Calculated properties

Within r2SCAN+rVV10, CaBiO₂Cl (#38) is found to have a formation energy from the elements of -2.25 eV per atom.
LiMgAlH₆ (#4) was studied in r2SCAN, where its formation energy from the elements equals -0.23 eV per atom. Experimentally, LiMgAlH6 (P321) has a formation enthalpy of -186.4 kJ/mol.
Within r2SCAN, MgZn₃O₄ (#8) is found to have a formation energy from the elements of -1.95 eV per atom.
Within PBE, LuIr₈ (#139) is found to have a formation energy from the elements of -0.12 eV per atom.
Within r2SCAN+rVV10, NpSe2 (Cmcm) is found to have a formation energy from the elements of -1.64 eV per atom.
Within r2SCAN, NaMnF₄ (#12) is found to have a formation energy from the elements of -2.94 eV per atom.
Within r2SCAN+U, LiLa₂MnO₆ (#14) is found to have a formation energy from the elements of -2.84 eV per atom.
Zn₂NBr (#122) was studied in r2SCAN+rVV10, where its formation energy from the elements equals -0.51 eV per atom.
Hf2Zr2Cu3 (P6/mmm) was studied in r2SCAN, where its formation energy from the elements equals -0.06 eV per atom.
MoIrP (#189) was studied in PBE, where its formation energy from the elements equals -0.50 eV per atom.
HfIrB (#198) (no spin) was studied in PBE, where its formation energy from the elements equals -0.74 eV per atom.
FeRuO₃F₂ (#38) was studied in r2SCAN, where its formation energy from the elements equals -1.60 eV per atom.
Cs₂AgNbS₄ (#82) was studied in r2SCAN+rVV10, where its formation energy from the elements equals -1.16 eV per atom.
Ca2Sc2S5 (Cmcm) was studied in r2SCAN+rVV10, where its formation energy from the elements equals -2.31 eV per atom.
Within PBE, Li₆TeO₆ (#148) is found to have a formation energy from the elements of -1.80 eV per atom.
Within PBE, Mn2TeO6 (P-31c) is found to have a formation energy from the elements of -1.31 eV per atom.